DFT results

Q: What does r2SCAN meta-GGA give for PdRhSr2H6 [I4/mmm]?
A: The formation energy is -0.6 eV per atom.

Q: What does r2SCAN meta-GGA give for LaCa2Sr8 [C2/m]?
A: The elastic constant (C46) is 0.7 GPa.

Task: estimate the r2SCAN+rVV10 result for C12H20O4 [P21].
Answer: electron mass (along b) 1.2 m_e, electron mass (at 3° from a) 2.0 m_e and electron mass (at 3° from the normal to the ab plane) 24 m_e

Q: What does r2SCAN+rVV10 give for C14H12IN3O6 [P-1]?
A: The field gradient Vzz (I) is 104 ×10²¹ V/m², the field gradient's asymmetry (I) is 0.09, the quadrupole coupling size (I) is 1731 MHz and the highest NQR line (I) is 518 MHz.

Q: What does r2SCAN+rVV10 give for La5RhS4 [I4/mmm]?
A: The mean Bader basin volume (La) is 22.4 Å³, the mean Bader basin volume (Rh) is 30.4 Å³ and the mean Bader basin volume (S) is 28.0 Å³.

Task: estimate the r2SCAN meta-GGA result for NpOSe [P4/nmm].
Answer: net magnetic moment 1.0 μB per atom

Q: What does r2SCAN meta-GGA give for NpLa3O7 [P-1]?
A: The formation energy is -3.7 eV per atom.

Q: What does r2SCAN meta-GGA give for Ir7Rh3 [C2/m]?
A: The resistivity times mean free path along worst axis is 5.39 ×10⁻¹⁶ Ω m².

Task: estimate the r2SCAN meta-GGA result for Pd6ScY5 [Immm].
Answer: mean Bader basin volume (Y) 15.4 Å³, mean Bader basin volume (Sc) 11.5 Å³ and mean Bader basin volume (Pd) 26.9 Å³

Task: estimate the r2SCAN meta-GGA result for MnZrGe [Pnma].
Answer: electrons per atom (filled shells, Ge 4p) 3.3 and band centre from the Fermi level (filled shells, Ge 4p) -3.29 eV

Task: estimate the r2SCAN meta-GGA result for La10Si3Sb3 [P-62m].
Answer: bulk modulus 52 GPa

Task: estimate the r2SCAN meta-GGA result for Cu6Pd6Y [Immm] (remark: metallic, and in good metals electrons carry most of the heat).
Answer: bulk over shear modulus 2.86, longitudinal sound speed 4.83 km/s, transverse sound speed 2.36 km/s, mean sound speed 2.65 km/s, Debye temperature 326 K and minimum lattice thermal conductivity 0.91 W/(m K)

Q: What does r2SCAN shifted to the HSE06 gap give for MgKCl2F [P4/mmm]?
A: The refractive index at 589 nm (across c) is 1.64 and the refractive index at 589 nm (along c) is 1.58.

Task: estimate the r2SCAN meta-GGA result for Ru3Sc3BP2 [P-62m].
Answer: shear modulus 117 GPa, Young's modulus 290 GPa, Poisson ratio 0.24, density 6.69 g/cm³, hydrostatic bulk modulus 184 GPa and universal anisotropy index 0.10

Task: estimate the r2SCAN meta-GGA result for IrNiCa2Sb2 [Ibam].
Answer: quadrupole coupling size (Ni) 15.7 MHz, highest NQR line (Ni) 8.09 MHz, field gradient Vzz (Sb) -7.94 ×10²¹ V/m², field gradient's asymmetry (Sb) 0.13, quadrupole coupling size (Sb) 104 MHz and highest NQR line (Sb) 31.2 MHz

Q: What does r2SCAN meta-GGA give for IrPdB [P21/m]?
A: The nearest neighbours (Pd–B) is 2.12 Å and the nearest neighbours (Ir–B) is 2.13 Å.